Simulation summary

1. an extra Nb atom in hydrogenated amorphous silicon nitride (SiN:H) with 20% H, charge +4, mean over cells' lowest sites: r²SCAN (remark: this method missed its lab check; the glass is a bond-switching model; the guest binds to a flaw of the glass in some cells) distance from Nb to its nearest atom 1.96 Å